Calculated properties

formula  space group  system  method  remark  result  observed
Al5P3AsSb  R3m  -  HSE06  -  computed energy gap 0.72 eV  -
Ga2AlAs3  P-3m1, No. 164  -  PET-MAD-S 1.6 (machine-learned potential)  -  Hill shear modulus 35.05 GPa; modulus of elasticity (Hill average) 92.32 GPa; elastic stiffness constant C11 127.8 GPa; elastic stiffness constant C12 57.36 GPa; elastic stiffness constant C13 67.00 GPa; elastic stiffness constant C33 118.5 GPa  -
CsCl-type AuMg  -  under biaxial strain of +2.25% in the (001) plane  PBEsol  -  near-Fermi-level density of states (DOS, window half-width ≈ 0.2 eV) 0.282 states/eV per atom; average band velocity magnitude at E_F 13.41 10⁵ m/s; energy difference ΔE with respect to the unstrained lattice 3.119 meV atom⁻¹; avg. in-plane stress (+ = tension) 1.609 GPa  -
CaMnF6  R-3  -  PBEsol+SOC  -  largest local spin magnetic moment μ_spin 2.668 Bohr magnetons; largest single-atom μ_orb (magnitude) 0.025 Bohr magnetons  -
β-B2O3  Cmc21  -  r²SCAN  -  wavenumber of the lowest-lying optical phonon at the Brillouin zone centre (negative if imaginary) 288.3 cm⁻¹; relative permittivity ε_r (electronic contribution, averaged over directions) 2.891; isotropically averaged refractive index n(λ → ∞) 1.700  B2O3 (amorphous, glass): refractive index = 1.447 (at 589 nm)
BaCaHg2Al2  P-3m1, No. 164  -  BEEF-vdW  -  bulk modulus B_0 38 GPa  -
KGaO2  I-42d, No. 122  -  SevenNet-0 (machine-learned potential)  -  wavenumber of the lowest-lying optical phonon at the Brillouin zone centre (negative if imaginary) 84.88 cm⁻¹  -
Al5P3As2  R3m, No. 160  under biaxial strain of +2.4% in the (0001) plane  r²SCAN  -  mean atomic volume 22.2 Å3/atom  -
KMg4As3  R-3m, No. 166  in the KMg4Sb3 lattice  PBEsol+D3  without LO-TO splitting  highest Γ-point phonon frequency 330 cm⁻¹  -
pirquitasite (Ag2ZnSnS4)  I-4, No. 82  -  PBEsol  without LO-TO splitting  highest Γ-point phonon frequency 333 cm⁻¹  -
Au2CuSbS4  I-42m, No. 121  -  PET-OMAD-S (machine-learned potential)  -  ΔE_f -0.02 eV/atom  -
MgH2CdO2Cl2  P3m1, No. 156  -  RPA@r2SCAN  -  ΔE_f -1.63 eV/atom  -